Simulation summary

Compound & Space group & Case & Functional & Result & observed \\
\hline
spinel MnFe₂O₄ & - & - & r2SCAN+U & maximum local magnetic moment 3.99 Bohr magnetons; saturation magnetic polarisation J_s 0.75 T; magnetic energy difference ΔE = E_other − E_FM (lowest-energy other order) -170.2 meV per magnetic atom & ordered moment = 4.6 μB (spinel, powder, for Mn, 4.2 K, mean over tetrahedral A site, about 81% Mn, rest Fe, neutron diffraction), saturation magnetisation = 0.5 T (spinel, 293 K) \\
Al1 Fe4 Mg1 & #216 & - & r2SCAN & mass density 5.56 g/cm³; formation energy with respect to competing phases 192 meV per atom; cohesive energy (E_coh) 3.93 eV atom⁻¹; DOS at the Fermi level 0.57 per eV per atom & - \\
Al2AsP & P-4m2 & (113) surface & r2SCAN & surface energy σ 1.2 J m⁻² & - \\
I8 In2 Sr1 & #12 & - & r2SCAN+rVV10 & calculated E_gap 2.1 eV & - \\
Te3 V2 & #167 & - & r2SCAN+rVV10 & average volume per atom 25 Å³ per atom & - \\
Al2 Co1 F9 & #164 & (10-10) slab & r2SCAN & valence band maximum below the vacuum level 9.7 eV & - \\
O4 Ru1 Ta1 & #109 & (310) slab & r2SCAN & surface energy σ 1.6 J m⁻² & - \\
Bi1 In1 O3 & #33 & - & a photovoltaic cell's simulation (drift-diffusion, with HSE06's gap and AMSET on r2SCAN's bands) & solar-to-electric conversion efficiency 0.099 %; fill factor under solar illumination 84 %; short-circuit current per unit incident power under solar illumination 0 mA/W; V_oc under sunlight 2.65 V & - \\
Mn13Fe3 & Amm2 & - & r2SCAN+DMFT at 600 K with a fixed double counting & proportion of states on the magnetic ions at the poorer edge of the DMFT band gap, defined as 0 if the gap is absent or set by a broad band 0.00 %; mean long-time local moment on manganese in dynamical mean-field theory 2.64 Bohr magnetons & - \\
Be1 S5 Zn4 & #119 & - & HSE06 & calculated E_gap 3.8 eV & - \\
Mn4N3 & I4/mmm & - & r2SCAN & maximum local magnetic moment 3.33 Bohr magnetons; saturation magnetic polarisation J_s 0.13 T; spin polarization ratio at the Fermi energy (absolute value) 47 %; magnetic energy difference ΔE = E_other − E_FM (lowest-energy other order) -198 meV per magnetic atom & - \\
Ti2Cu & I4/mmm & - & r2SCAN & net magnetic moment μ 0.0 μB per atom & - \\